* InGaZnO4 with an amorphous structure, O atom (bonded to 1 In, 1 Ga and 2 Zn; 2.72 Å from the defect) at an O vacancy holding two H (charge +2; as one H on metal and a hydroxyl; the missing O was bonded to 1 In and 2 Ga; nearest metals Ga at 1.9 Å, Ga at 2.1 Å, In at 2.3 Å, Zn at 2.9 Å and Zn at 3.1 Å): LAK on r2SCAN geometries (remark: such values missed their lab check; a learned potential made the glass; includes a lasting rearrangement of the glass) oxygen-17 quadrupolar coupling C_Q -2.29 MHz